Compound	Case	Functional	Remark	Defect formation enthalpy with the Fermi energy at midgap [eV]	Stable charge state q at midgap EF [e]	Formation energy (charge +1, Fermi level at VBM) [eV]
zinc-blende AlP	P-site Te (Te_P), μi = μi(pure element) for every species	HSE	not checked against measurements	0.52	1	-0.62